Calculations on the point defect Sb(Zn) in zinc oxide with r2SCAN meta-GGA yield a unpaired electrons (charge +3) of 0.0, a unpaired electrons (charge +2) of 1, a unpaired electrons (charge +1) of 0.0 and a local moment on the Sb atom (charge +2, in its PAW sphere) of 0.14 μB. Calculations on the point defect Mo(i) in alpha-quartz germanium dioxide with r2SCAN meta-GGA (remark: the spin is unsure; a lower state may be missing) yield a unpaired electrons (charge +6) of 0.0, a unpaired electrons (charge +5) of 1, a unpaired electrons (charge +4) of 2, a unpaired electrons (charge +3) of 1, a unpaired electrons (charge +2) of 0.0 and a unpaired electrons (charge +1) of 1. With r²SCAN+rVV10, we obtain for Sb on Se's site in wurtzite CdSe [P63mc] (remark: the spin is unsure) a unpaired electrons (charge +3) of 0.0, a unpaired electrons (charge +1) of 2, a unpaired electrons (charge 0) of 1, a unpaired electrons (charge -1) of 0.0 and a local moment on the Sb atom (charge +1, in its PAW sphere) of 0.45 μB. With r2SCAN meta-GGA, we obtain for the point defect Cu(Ga) in α-gallium oxide (remark: the spin is unsure) a unpaired electrons (charge +2) of 0.0, a unpaired electrons (charge +1) of 1, a unpaired electrons (charge 0) of 2, a unpaired electrons (charge -1) of 1, a unpaired electrons (charge -2) of 0.0 and a local moment on the Cu atom (charge +1, in its PAW sphere) of 0.48 μB. With r2SCAN meta-GGA, we obtain for the point defect Mo(Si) in sinoite (disilicon dinitride oxide) (remark: the spin is unsure) a unpaired electrons (charge +2) of 0.0, a unpaired electrons (charge +1) of 1, a unpaired electrons (charge 0) of 2, a unpaired electrons (charge -2) of 2, a unpaired electrons (charge -3) of 1 and a local moment on the Mo atom (charge +1, in its PAW sphere) of 0.82 μB. With r2SCAN meta-GGA, we obtain for the point defect Re(Si) in alpha-silicon nitride [#159] (6c Wyckoff site, 4 N neighbors, mean distance 1.74 Å) (remark: the spin is unsure) a unpaired electrons (charge +2) of 1, a unpaired electrons (charge +1) of 2, a unpaired electrons (charge 0) of 1, a unpaired electrons (charge -1) of 0.0, a local moment on the Re atom (charge +2, in its PAW sphere) of 0.75 μB and a local moment on the Re atom (charge +1, in its PAW sphere) of 1.53 μB. With r2SCAN meta-GGA, we obtain for the point defect Pd(i) in m-zirconia (remark: the spin is unsure; a lower state may be missing) a unpaired electrons (charge +4) of 0.0, a unpaired electrons (charge +3) of 1, a unpaired electrons (charge +2) of 0.0, a unpaired electrons (charge 0) of 0.0 and a local moment on the Pd atom (charge +3, in its PAW sphere) of 0.53 μB. With r2SCAN meta-GGA, we obtain for the point defect P(i) in cubic boron nitride [#216] (remark: the spin is unsure; a lower state may be missing; the guest may have taken a host atom's site) a unpaired electrons (charge +3) of 0.0 and a unpaired electrons (charge +1) of 0.0.